According to r2SCAN+rVV10, the band of the C-C stretch of CH bonded to two C and Rh (mixed with the skeletal bend at Rh bonded to two C and 9 Rh; the 2nd highest in wavenumber of 3 such; one mode per cell) at the reacting site after the step RuCp2 → Ru(C5H5)* + C5H5* on bare Rh(111) (1.0 nm² cell) (remark: not checked against measurements; the product may have lower forms) has an absolute IR intensity A per cell (E-field perpendicular to the surface) of 0.7 km/mol.
According to PBEsol, the band of the bend of OH bonded to two Al (the 2nd highest in wavenumber of 4 such; one mode per cell) at the reacting site after the step O-H* + HfCl4 → O-HfCl3* + HCl on amorphous Al2O3 with 7.2 OH per nm² (1.1 nm² cell) (remark: not checked against measurements; one small patch, and a learned potential made the glass; other bonds also changed, which the equation doesn't show; the product may have lower forms; rough, from few k-points) has an in-plane IR intensity per cell (x + y) of 580 km/mol.
According to PBEsol, the band of the rock of CH3 bonded to Si (mixed with the antisymmetric Si-C stretch of CH3 bonded to Si; the 2nd highest in wavenumber of 3 such; 2 modes per cell) at the reacting site after the step O-H* + SiMe3(NMe2) → O-SiMe3* + HNMe2 on hydroxylated bixbyite Y2O3(111), with 3.1 bridging OH per nm² (1.9 nm² cell) (remark: not checked against measurements; the product may have lower forms; rough, from few k-points) has an in-plane IR intensity per cell (x + y) of 91 km/mol.
According to PBEsol, the band of the antisymmetric C-H stretch of CH3 bonded to N (the 2nd highest in wavenumber of 3 such; one mode per cell) at the reacting site after the step SiMe3(NMe2) → SiMe3* + NMe2* on bare β-Si3N4(0001) (1.5 nm² cell) (remark: not checked against measurements; the product may have lower forms; rough, from few k-points) has an in-plane IR intensity per cell (x + y) of 15 km/mol.
According to PBEsol, the band of the O-H stretch of OH bonded to Si (one mode per cell) at the reacting site after the step Hf-O-H* + TiCl4 → Hf-O-TiCl3* + HCl (earlier: HfCl4 binds at O-H and loses Cl as HCl, then H2O replaces the grafted group's Cl with OH, releasing HCl (three times)) on α-cristobalite SiO2(101) slab bearing 4.9 single silanols (≡Si-OH) per square nanometer of surface (cell area 1.6 nm²) (remark: not checked against measurements; the product may have lower forms; rough, from few k-points) has an in-plane IR intensity per cell (x + y) of 300 km/mol.
At the PBEsol level, the band of the O-H stretch of weakly hydrogen-bonded OH bonded to two Hf (one mode per cell) at the reacting site after the step O-H* + MoO2Cl2 → O-MoO2Cl* + HCl on hydroxylated m-HfO2(001) with 7.6 bridging OH/nm² (cell area 1.1 nm²) (remark: not checked against measurements; the product may have lower forms; rough, from few k-points) shows an in-plane IR intensity per cell (x + y) of 290 km/mol.
At the rev-vdW-DF2 level, the band of the Ge-N stretch of NH2 bonded to Ge (mixed with the wag of NH2 bonded to Ge; one mode per cell) at the reacting site after the step NH3(g) → NH2* + H* (at neighbouring atoms of two dimers in one row (bare Ge and bare Ge)) on clean (2 × 1) Si(001) surface (cell area 2.4 nm²) (remark: not checked against measurements; the product may have lower forms) shows an absolute IR intensity A per cell (E-field perpendicular to the surface) of 41 km/mol.
At the r2SCAN+rVV10 level, the band of the antisymmetric C-H stretch of CH3 bonded to Ga (4 modes per cell) at the reacting site before the step O-GaMe2* + H2O → O-GaMe(OH)* + CH4 (earlier: GaMe3 binds at O-H and loses Me as CH4) on amorphous InGaZnO4 surface model (OH coverage = 6.9 nm⁻²) (cell area 1.2 nm²) (remark: not checked against measurements; one small patch, and a learned potential made the glass) shows an absolute IR intensity A per cell (E-field perpendicular to the surface) of 20 km/mol.
According to r2SCAN+rVV10, the band of the bend of CH bonded to two C, Ir and Ru (the 3rd highest in wavenumber of 3 such; 2 modes per cell) at the reacting site after the step Ru(EtCp)2 → C14H17Ru* + H* (Ru(EtCp)2 dissociates at a C-H bond of an ethyl's CH3) on pristine Ir(111) (cell area 1.0 nm²) (remark: not checked against measurements; the product may have lower forms) has an absolute IR intensity A per cell (E-field perpendicular to the surface) of 130 km/mol.
According to rev-vdW-DF2, the band of the W-C stretch of C bonded to O and W (2 modes per cell) at the reacting site before the step W(CO)5* → W(CO)4* + CO* (earlier: W(CO)6 dissociates at its bond to CO) on pristine Ru(0001) (cell area 1.0 nm²) (remark: not checked against measurements) has an absolute IR intensity A per cell (E-field perpendicular to the surface) of 4.9 km/mol.
At the PBEsol level, the band of the antisymmetric C-H stretch of CH3 bonded to N (the highest in wavenumber of 3 such; one mode per cell) at the reacting site after the step Hf(NMe2)4 → Hf(NMe2)3* + NMe2* on bare AlN(10-10) surface with no adsorbates (cell area 0.9 nm²) (remark: not checked against measurements; the product may have lower forms) shows an absolute IR intensity A per cell (E-field perpendicular to the surface) of 0.0 km/mol.
At the PBEsol level, the band of the Mo-Cl stretch of Cl bonded to Mo (one mode per cell) at the reacting site after the step MoO2Cl2 → MoO2Cl* + Cl* on bare InAs(110) surface with no adsorbates (cell area 1.6 nm²) (remark: not checked against measurements; the product may have lower forms) shows an absolute IR intensity A per cell (E-field perpendicular to the surface) of 38 km/mol.